First-principles data

| compound | symmetry | system | theory | ionization potential [eV] |
|---|---|---|---|---|
| BaCuSF (barium copper sulfur fluoride) | P4/nmm | (100) slab, 4.0 Å film | DFT-PBEsol | 3.60 |